DFT results

HSE06 hybrid DFT run on ordered Sn0.25Ge0.75 (11-20) [#148], 5.2 Å film (remark: doubtful: it includes the strain energy of another functional's geometry) finished: surface energy per unit area = 0.6 J/m²
DFT (PBEsol) run on CuPt-ordered InP0.5As0.5 (11-20), 6.3 Å film finished: surface energy per unit area = 0.7 J/m²
DFT (PBEsol) run on HfV2Ga4 (101) [#139], 8.0 Å film finished: surface energy per unit area = 1.7 J/m²
r2SCAN+SOC run on Hf2RhAu3 (110) [#99], 9.8 Å film (remark: doubtful: it includes the strain energy of another functional's geometry) finished: surface energy per unit area = 1.5 J/m²
MS-PBEl run on HfPtNiIn [F-43m], (110) surface, 11.3 Å film (remark: doubtful: it includes the strain energy of another functional's geometry) finished: surface energy per unit area = 1.5 J/m²
MACE-MPA-0 (machine-learned potential) run on Ag3SiTe4 [I-42m], (100) surface, 15.4 Å film finished: surface energy per unit area = 0.3 J/m²
r2SCAN meta-GGA run on Mg2RhAu (110) [#225], 4.5 Å film finished: surface energy per unit area = 1.2 J/m²
MACE-MPA-0 (machine-learned potential) run on SnO (010) [#19], 10.9 Å film finished: surface energy per unit area = 0.5 J/m²